First-principles data

HSE06 ΔSCF on r2SCAN+rVV10 geometries run on HfO2(001) (monoclinic, clean surface), surface Hf atom (bonded to 4 O and 2 H, and to Si of the adsorbate; 0.8 Å below the adsorbate-free surface's top heavy atom) beside intact adsorbed trisilylamine, areal coverage of 0.95 per square nanometer (remark: its lab check passed, but had no case like this; the surface is metastable, as it has a lower form; at best metastable, as a reacted form is lower; a bond of the surface opens; less sure for a transition metal in a compound) finished: core-level Hf 4f7/2 binding-energy shift (relative to the substrate's own line) = -0.14 eV